Relaxed structures from a DFT study of these cases:
- the Pt-H pair (Pt on Ni's site and interstitial H) in NiSi (Pnma); MnP type structure, 96-site supercell
- Pt on Ni's site in NiSi (Pnma); MnP type structure, 96-site supercell
- interstitial H in NiSi (Pnma); MnP type structure, 96-site supercell

They can include metastable forms, forms that only their symmetry keeps from distorting, and reference structures, such as a clean host or a free molecule. Many lattices were held, and may come from another functional. Learned potentials proposed many of the starting structures, and made any amorphous part.

A supercell with Pt in place of Ni and interstitial H (1 H, 47 Ni, 1 Pt and 48 Si atoms), relaxed in r2SCAN:
97
Lattice="0 0 -11.1399 0 -10.0301 -5.5699 -10.2255 0 -5.5699" pbc="T T T"
Ni -10.186 -9.188 -21.229
Si -9.325 -9.189 -19.035
Si -9.32 -5.855 -19.033
Ni -7.722 -7.54 -18.451
Ni -5.156 -7.532 -17.765
Si -6.768 -9.189 -17.158
Si -6.783 -5.893 -17.187
Si -3.454 -7.537 -16.26
H -5.26 -4.507 -16.265
Si -8.579 -4.194 -16.251
Si -8.596 -7.533 -16.244
Si -8.593 -0.824 -16.244
Ni -10.188 -9.196 -15.658
Ni -5.072 -9.186 -15.66
Ni -10.181 -5.854 -15.658
Ni -10.176 -2.51 -15.663
Ni -5.088 -5.947 -15.64
Ni -7.641 -9.194 -14.971
Ni -2.508 -9.191 -14.976
Ni -7.637 -5.864 -14.974
Ni -2.524 -5.848 -14.986
Ni -7.663 -2.516 -14.973
Si -6.047 -7.56 -14.357
Si -0.917 -7.516 -14.395
Si -6.064 -4.256 -14.286
Si -6.064 -0.726 -14.315
Si -9.328 -9.19 -13.463
Si -4.191 -9.181 -13.468
Si -9.321 -5.856 -13.459
Si -9.321 -2.508 -13.456
Si -4.19 -5.85 -13.447
Si -4.148 -2.512 -13.343
Ni -7.724 -7.525 -12.865
Ni -2.594 -7.514 -12.878
Ni -2.586 -4.192 -12.861
Ni -7.735 -0.83 -12.852
Ni -2.589 -0.826 -12.866
Ni -7.742 -4.188 -12.84
Ni -5.153 -7.519 -12.187
Ni -0.043 -7.519 -12.194
Ni -5.155 -4.196 -12.156
Ni -0.037 -4.182 -12.192
Ni -5.157 -0.819 -12.168
Si -6.757 -9.186 -11.599
Si -1.627 -9.179 -11.62
Si -6.769 -5.864 -11.585
Si -1.635 -5.854 -11.598
Si -6.762 -2.506 -11.604
Si -1.633 -2.509 -11.607
Si -8.594 -7.517 -10.674
Si -3.461 -7.518 -10.681
Si -8.596 -4.181 -10.657
Si -3.461 -4.186 -10.659
Si -8.593 -0.837 -10.664
Si -3.466 -0.827 -10.666
Ni -5.068 -9.168 -10.094
Ni -5.07 -5.863 -10.091
Ni -10.191 -5.848 -10.088
Ni -10.188 -2.506 -10.086
Ni -5.075 -2.502 -10.098
Ni -7.644 -9.181 -9.407
Ni -2.508 -9.185 -9.409
Ni -7.636 -5.858 -9.399
Ni -2.504 -5.858 -9.406
Ni -7.632 -2.506 -9.403
Ni -2.505 -2.503 -9.416
Si -6.034 -4.184 -8.852
Si -6.03 -7.519 -8.815
Si -0.91 -7.524 -8.822
Si -0.903 -4.179 -8.829
Si -6.031 -0.827 -8.83
Si -0.903 -0.835 -8.831
Si -4.189 -9.196 -7.893
Si -4.191 -5.871 -7.908
Si -9.311 -2.508 -7.888
Si -4.19 -2.484 -7.923
Ni -2.595 -7.532 -7.31
Ni -7.702 -4.206 -7.311
Ni -2.589 -4.177 -7.327
Ni -7.724 -0.8 -7.319
Ni -2.585 -0.827 -7.323
Ni -5.126 -4.172 -6.677
Ni -5.15 -0.808 -6.652
Ni -0.042 -7.527 -6.622
Ni -0.044 -4.181 -6.623
Ni -0.036 -0.828 -6.627
Si -1.625 -5.871 -6.058
Si -6.841 -2.482 -6.112
Si -1.617 -2.487 -6.059
Si -1.637 -9.194 -6.032
Si -3.332 -4.189 -5.163
Si -3.411 -0.782 -5.153
Pt -5.096 -2.45 -4.491
Ni -2.497 -2.504 -3.829
Si -0.911 -4.18 -3.243
Si -0.916 -0.834 -3.249
Ni -0.043 -0.835 -1.054

A supercell with Pt in place of Ni and interstitial H (1 H, 47 Ni, 1 Pt and 48 Si atoms), relaxed in r2SCAN:
97
Lattice="0 0 -11.1399 0 -10.0301 -5.5699 -10.2255 0 -5.5699" pbc="T T T"
Ni -10.187 -9.178 -21.226
Si -9.317 -9.185 -19.025
Si -9.318 -5.854 -19.033
Ni -7.71 -7.52 -18.442
Ni -5.151 -7.528 -17.765
Si -6.764 -9.182 -17.159
Si -6.752 -5.856 -17.173
Si -3.464 -7.528 -16.253
Si -8.586 -7.529 -16.25
Si -8.615 -4.215 -16.226
Si -8.615 -0.8 -16.226
Ni -10.183 -9.192 -15.658
Ni -5.069 -9.187 -15.661
Ni -10.187 -5.868 -15.657
Ni -5.068 -5.875 -15.664
Ni -10.182 -2.508 -15.661
Ni -7.634 -9.189 -14.971
Ni -2.505 -9.187 -14.977
Ni -7.637 -5.869 -14.973
Ni -2.509 -5.865 -14.977
Ni -7.684 -2.508 -14.947
Si -6.027 -7.531 -14.384
Si -0.91 -7.517 -14.385
Si -6.059 -4.279 -14.317
Si -6.059 -0.736 -14.317
Si -9.318 -9.191 -13.463
Si -4.19 -9.181 -13.473
Si -9.317 -5.86 -13.455
Si -4.191 -5.852 -13.463
Si -9.331 -2.508 -13.441
Si -4.142 -2.508 -13.334
Ni -7.71 -7.526 -12.872
Ni -2.595 -7.519 -12.877
Ni -2.587 -4.2 -12.872
Ni -2.587 -0.815 -12.872
Ni -7.733 -4.19 -12.85
Ni -7.733 -0.825 -12.85
Ni -5.151 -7.518 -12.195
Ni -0.04 -7.519 -12.191
Ni -5.155 -4.199 -12.165
Ni -0.042 -4.185 -12.199
Ni -5.155 -0.816 -12.165
Si -6.752 -9.189 -11.603
Si -1.626 -9.18 -11.616
Si -6.764 -5.863 -11.59
Si -1.638 -5.858 -11.601
Si -6.763 -2.508 -11.611
Si -1.625 -2.508 -11.634
Si -8.586 -7.516 -10.68
Si -3.464 -7.517 -10.683
Si -8.591 -4.181 -10.662
Si -3.456 -4.194 -10.677
Si -8.591 -0.835 -10.662
Si -3.456 -0.821 -10.677
Ni -5.068 -9.17 -10.094
Ni -10.183 -5.853 -10.089
Ni -5.069 -5.858 -10.091
Ni -10.191 -2.508 -10.091
Ni -5.072 -2.508 -10.103
Ni -2.467 -2.508 -9.455
Ni -7.637 -9.176 -9.403
Ni -2.509 -9.18 -9.407
Ni -7.634 -5.857 -9.401
Ni -2.505 -5.858 -9.407
Ni -7.63 -2.508 -9.404
Si -6.027 -7.514 -8.814
Si -0.91 -7.528 -8.815
Si -6.035 -4.189 -8.841
Si -0.896 -4.188 -8.825
Si -6.035 -0.826 -8.841
Si -0.896 -0.827 -8.825
Si -4.121 -2.508 -8.008
Si -4.191 -9.193 -7.893
Si -4.19 -5.865 -7.904
Si -9.322 -2.508 -7.9
Ni -2.595 -7.526 -7.307
Ni -7.716 -4.195 -7.308
Ni -2.585 -4.184 -7.321
Ni -7.716 -0.82 -7.308
Ni -2.585 -0.831 -7.321
Ni -5.145 -4.204 -6.651
Ni -5.145 -0.811 -6.651
Ni -0.04 -7.526 -6.621
Ni -0.042 -4.183 -6.62
H -5.16 -2.508 -6.647
Ni -0.042 -0.832 -6.62
Si -1.638 -9.187 -6.031
Si -1.626 -5.865 -6.046
Si -6.967 -2.508 -6.016
Si -1.643 -2.508 -6.041
Si -3.409 -4.231 -5.136
Si -3.409 -0.784 -5.136
Pt -5.116 -2.508 -4.468
Ni -2.508 -2.508 -3.831
Si -0.916 -4.183 -3.257
Si -0.916 -0.832 -3.257
Ni -0.042 -0.83 -1.059

A supercell with Pt in place of Ni and interstitial H (1 H, 47 Ni, 1 Pt and 48 Si atoms), relaxed in r2SCAN:
97
Lattice="0 0 -11.1399 0 -10.0301 -5.5699 -10.2255 0 -5.5699" pbc="T T T"
Ni -10.184 -9.18 -21.232
Si -9.316 -9.19 -19.032
Si -9.321 -5.855 -19.035
Ni -7.713 -7.522 -18.443
Ni -5.151 -7.528 -17.765
Si -6.759 -9.178 -17.157
Si -6.754 -5.859 -17.174
Si -3.458 -7.526 -16.258
Si -8.599 -4.198 -16.26
Si -8.599 -0.817 -16.26
Si -8.586 -7.528 -16.247
Ni -10.183 -9.198 -15.662
Ni -5.068 -9.184 -15.658
Ni -10.184 -5.865 -15.662
Ni -5.063 -5.894 -15.67
Ni -10.196 -2.508 -15.678
Ni -7.633 -9.197 -14.976
Ni -2.511 -9.178 -14.976
Ni -7.638 -5.854 -14.977
Ni -2.506 -5.858 -14.98
Ni -7.697 -2.508 -14.982
Si -6.033 -7.533 -14.383
Si -0.907 -7.515 -14.391
Si -6.024 -4.298 -14.338
Si -6.024 -0.717 -14.338
Si -9.321 -9.19 -13.465
Si -4.193 -9.183 -13.466
Si -9.316 -5.855 -13.462
Si -4.184 -5.86 -13.464
Si -9.459 -2.508 -13.507
H -7.576 -2.508 -13.322
Si -4.154 -2.508 -13.346
Ni -7.713 -7.523 -12.873
Ni -2.592 -7.52 -12.879
Ni -7.712 -4.186 -12.851
Ni -2.592 -4.196 -12.865
Ni -7.712 -0.829 -12.851
Ni -2.592 -0.819 -12.865
Ni -5.151 -7.517 -12.195
Ni -0.038 -7.523 -12.194
Ni -5.152 -4.202 -12.165
Ni -0.05 -4.183 -12.198
Ni -5.152 -0.813 -12.165
Si -6.754 -9.187 -11.604
Si -1.626 -9.187 -11.619
Si -6.759 -5.868 -11.587
Si -1.637 -5.86 -11.603
Si -1.648 -2.508 -11.615
Si -6.713 -2.508 -11.52
Si -8.586 -7.517 -10.677
Si -3.458 -7.519 -10.688
Si -8.59 -4.171 -10.66
Si -3.46 -4.193 -10.661
Si -8.59 -0.844 -10.66
Si -3.46 -0.822 -10.661
Ni -5.063 -9.151 -10.1
Ni -5.068 -5.861 -10.088
Ni -10.183 -5.847 -10.093
Ni -10.19 -2.508 -10.088
Ni -5.042 -2.508 -10.06
Ni -7.638 -9.191 -9.407
Ni -2.506 -9.187 -9.41
Ni -2.511 -5.868 -9.406
Ni -7.633 -5.848 -9.406
Ni -7.626 -2.508 -9.384
Ni -2.512 -2.508 -9.412
Si -6.033 -7.513 -8.813
Si -0.907 -7.53 -8.821
Si -6.02 -4.19 -8.817
Si -0.929 -4.205 -8.845
Si -6.02 -0.825 -8.817
Si -0.929 -0.81 -8.845
Si -4.184 -9.186 -7.894
Si -4.193 -5.862 -7.896
Si -9.323 -2.508 -7.889
Si -4.188 -2.508 -7.882
Ni -2.592 -7.525 -7.309
Ni -7.721 -4.206 -7.317
Ni -2.588 -4.182 -7.314
Ni -7.721 -0.809 -7.317
Ni -2.588 -0.833 -7.314
Ni -0.038 -7.523 -6.624
Ni -5.149 -4.207 -6.64
Ni -0.033 -4.177 -6.63
Ni -5.149 -0.808 -6.64
Ni -0.033 -0.838 -6.63
Si -6.825 -2.508 -6.121
Si -1.637 -9.185 -6.033
Si -1.626 -5.858 -6.049
Si -1.643 -2.508 -6.034
Si -3.424 -4.221 -5.14
Si -3.424 -0.794 -5.14
Pt -5.112 -2.508 -4.494
Ni -2.502 -2.508 -3.824
Si -0.919 -4.181 -3.253
Si -0.919 -0.834 -3.253
Ni -0.05 -0.832 -1.058

A supercell with Pt in place of Ni and interstitial H (1 H, 47 Ni, 1 Pt and 48 Si atoms), relaxed in r2SCAN:
97
Lattice="0 0 -11.1399 0 -10.0301 -5.5699 -10.2255 0 -5.5699" pbc="T T T"
Ni -10.179 -9.194 -21.228
Si -9.315 -9.189 -19.03
Si -9.329 -5.856 -19.041
Ni -7.708 -7.52 -18.439
Ni -5.139 -7.532 -17.769
Si -6.764 -9.183 -17.156
Si -6.892 -5.859 -17.126
Si -3.437 -7.553 -16.238
Si -8.61 -7.548 -16.23
Si -8.61 -4.164 -16.23
Si -8.585 -0.823 -16.247
Ni -10.191 -9.203 -15.658
Ni -5.069 -9.18 -15.66
Ni -10.184 -5.853 -15.659
Ni -5.093 -5.883 -15.654
Ni -10.183 -2.497 -15.657
Ni -7.635 -9.197 -14.969
Ni -2.503 -9.206 -14.97
Ni -7.65 -5.859 -14.961
Ni -2.521 -5.855 -14.984
Ni -7.664 -2.5 -14.963
Si -6.037 -7.54 -14.373
Si -0.912 -7.523 -14.397
Si -6.06 -4.26 -14.319
Si -6.051 -0.748 -14.33
Si -9.322 -9.193 -13.46
Si -4.192 -9.187 -13.468
Si -9.328 -5.856 -13.45
Si -4.189 -5.85 -13.456
Si -9.316 -2.504 -13.448
Si -4.151 -2.505 -13.347
Ni -7.718 -7.528 -12.871
Ni -2.593 -7.522 -12.887
Ni -2.588 -4.187 -12.872
Ni -7.723 -0.825 -12.85
Ni -2.588 -0.823 -12.862
Ni -7.733 -4.187 -12.848
Ni -5.15 -7.519 -12.195
Ni -0.041 -7.523 -12.197
Ni -5.156 -4.198 -12.167
Ni -0.042 -4.177 -12.198
Ni -5.155 -0.815 -12.166
Si -6.752 -9.188 -11.601
Si -1.629 -9.186 -11.622
Si -6.771 -5.864 -11.594
Si -1.628 -5.854 -11.62
Si -6.755 -2.508 -11.608
Si -1.636 -2.507 -11.606
Si -8.59 -7.522 -10.678
Si -3.453 -7.521 -10.694
Si -8.592 -4.18 -10.663
Si -3.459 -4.182 -10.674
Si -8.587 -0.839 -10.664
Si -3.469 -0.834 -10.663
Ni -5.064 -9.161 -10.092
Ni -10.189 -5.852 -10.093
Ni -5.067 -5.862 -10.111
Ni -10.184 -2.505 -10.087
Ni -5.074 -2.513 -10.09
Ni -7.635 -9.183 -9.403
Ni -2.507 -9.188 -9.411
Ni -7.638 -5.858 -9.405
Ni -2.476 -5.855 -9.435
Ni -7.628 -2.51 -9.403
Ni -2.507 -2.508 -9.412
Si -6.031 -7.51 -8.82
Si -0.906 -7.529 -8.821
Si -6.031 -4.194 -8.838
Si -0.9 -4.174 -8.824
Si -6.026 -0.83 -8.831
Si -0.902 -0.835 -8.818
Si -4.154 -5.86 -7.982
Si -4.186 -9.2 -7.898
Si -9.311 -2.508 -7.892
Si -4.193 -2.501 -7.909
Ni -2.594 -7.529 -7.308
Ni -7.714 -4.209 -7.313
Ni -2.587 -4.178 -7.318
Ni -7.717 -0.809 -7.316
Ni -2.588 -0.836 -7.317
Ni -5.136 -4.198 -6.658
Ni -0.045 -7.527 -6.621
Ni -0.043 -4.179 -6.621
Ni -5.149 -0.814 -6.65
Ni -0.036 -0.832 -6.621
H -5.004 -5.84 -6.185
Si -6.83 -2.506 -6.107
Si -1.633 -9.197 -6.029
Si -1.636 -5.861 -6.047
Si -1.628 -2.499 -6.042
Si -3.389 -4.187 -5.131
Si -3.424 -0.791 -5.146
Pt -5.095 -2.513 -4.504
Ni -2.493 -2.491 -3.819
Si -0.916 -4.179 -3.256
Si -0.912 -0.834 -3.244
Ni -0.04 -0.837 -1.052

A supercell with Pt in place of Ni and interstitial H (1 H, 47 Ni, 1 Pt and 48 Si atoms), relaxed in r2SCAN:
97
Lattice="0 0 -11.1399 0 -10.0301 -5.5699 -10.2255 0 -5.5699" pbc="T T T"
Ni -10.185 -9.193 -21.227
Si -9.321 -9.191 -19.028
Si -9.328 -5.856 -19.032
Ni -7.72 -7.519 -18.438
Ni -5.152 -7.524 -17.761
Si -6.766 -9.179 -17.157
Si -6.756 -5.857 -17.17
Si -3.462 -7.526 -16.252
Si -8.584 -0.819 -16.256
Si -8.592 -7.524 -16.248
Si -8.592 -4.185 -16.244
Ni -10.188 -9.194 -15.662
Ni -5.071 -9.18 -15.658
Ni -10.186 -5.854 -15.661
Ni -5.067 -5.872 -15.665
Ni -10.177 -2.501 -15.662
Ni -7.634 -9.18 -14.972
Ni -2.507 -9.187 -14.973
Ni -7.643 -5.859 -14.979
Ni -2.508 -5.861 -14.98
Ni -7.657 -2.493 -14.976
Si -6.028 -7.521 -14.387
Si -0.911 -7.523 -14.39
Si -6.061 -4.279 -14.318
Si -6.046 -0.766 -14.283
Si -9.323 -9.19 -13.47
Si -4.195 -9.18 -13.471
Si -9.327 -5.852 -13.466
Si -4.19 -5.849 -13.464
Si -9.316 -2.504 -13.457
Si -4.144 -2.506 -13.342
Ni -7.725 -7.494 -12.887
Ni -2.597 -7.518 -12.879
Ni -7.733 -4.184 -12.853
Ni -2.587 -4.193 -12.865
Ni -2.584 -0.822 -12.86
Ni -7.734 -0.825 -12.841
Ni -5.161 -7.512 -12.194
Ni -0.043 -7.521 -12.192
Ni -5.155 -4.195 -12.166
Ni -0.043 -4.179 -12.193
Ni -5.153 -0.821 -12.149
Si -1.63 -9.182 -11.622
Si -6.805 -9.137 -11.63
Si -6.767 -5.851 -11.587
Si -1.637 -5.855 -11.603
Si -6.762 -2.51 -11.603
Si -1.632 -2.507 -11.607
Si -8.603 -7.51 -10.669
Si -3.459 -7.512 -10.689
Si -8.593 -4.18 -10.663
Si -3.462 -4.187 -10.666
Si -8.593 -0.833 -10.657
Si -3.46 -0.829 -10.656
Ni -5.081 -9.131 -10.067
Ni -10.19 -5.851 -10.088
Ni -5.07 -5.855 -10.091
Ni -10.186 -2.51 -10.085
Ni -5.074 -2.513 -10.097
Ni -7.642 -9.179 -9.402
Ni -2.525 -9.195 -9.415
Ni -7.639 -5.854 -9.401
Ni -2.508 -5.855 -9.408
Ni -7.634 -2.51 -9.402
Ni -2.501 -2.51 -9.416
Si -6.035 -0.831 -8.852
Si -6.041 -7.494 -8.796
Si -0.917 -7.528 -8.827
Si -6.032 -4.188 -8.83
Si -0.902 -4.178 -8.831
Si -0.905 -0.835 -8.824
Si -4.187 -9.197 -7.872
Si -4.19 -5.862 -7.901
Si -9.313 -2.507 -7.888
Si -4.186 -2.538 -7.927
Ni -2.593 -7.53 -7.31
Ni -7.724 -4.214 -7.319
Ni -2.583 -4.187 -7.321
Ni -7.71 -0.81 -7.32
Ni -2.59 -0.838 -7.321
Ni -5.148 -4.207 -6.651
Ni -5.122 -0.871 -6.675
Ni -0.041 -7.529 -6.627
Ni -0.036 -4.182 -6.627
Ni -0.039 -0.835 -6.622
Si -1.626 -5.866 -6.051
Si -6.835 -2.532 -6.11
Si -1.62 -2.52 -6.051
Si -1.639 -9.19 -6.027
H -5.682 -0.288 -5.319
Si -3.41 -4.231 -5.152
Si -3.364 -0.829 -5.148
Pt -5.083 -2.544 -4.494
Ni -2.49 -2.519 -3.824
Si -0.915 -0.834 -3.25
Si -0.913 -4.184 -3.248
Ni -0.042 -0.83 -1.056
